First-principles data

r²SCAN run on V4WMo4 [I4/mmm] finished: bulk elastic modulus = 246 GPa